First-principles data

Within DFT (PBEsol), MnNiSb6 (C2/m) is found to have a net magnetization of 0.13 μB/atom.
L12 Fe3Pt (Pm-3m) (at 6 GPa) was studied in DFT (PBE), where its net magnetization equals 2.08 μB/atom. In the lab, Fe3Pt (Cu3Au (L1_2) type, ordered, Pm-3m) at ambient pressure shows a saturation moment per atom of 2.2 μB (extrapolated to 0 K, magnetization).
Bi2FeAlO6 (R3) (+4.5% shear strain between [1-100] and [0001]) was studied in SCAN, where its net magnetization equals 0.50 μB/atom.
Ni5AgF12 (Cmmm) was studied in PBE+U, where its net magnetization equals 0.06 μB/atom.
Within DFT (PBE), Mn2RhGa (P4/mmm) is found to have a net magnetization of 1.92 μB/atom.
Within PBEsol+U, a sheet of NiO8Cl2 (biaxially strained in plane by -0.5%) is found to have a net magnetization of 0.18 μB/atom.
CsKMnF5 (C2/m) was studied in r2SCAN meta-GGA, where its net magnetization equals 0.50 μB/atom.
MoVS4 (P-3m1) (-0.5% strain applied along the [1-100] axis) was studied in DFT (PBE), where its net magnetization equals 0.11 μB/atom.